Computed values

Ga2SeS (P-3m1) by PET-MAD-S 1.6 (machine-learned potential) (remark: doubtful: it includes the strain energy of another functional's geometry) → formation energy -0.7 eV atom⁻¹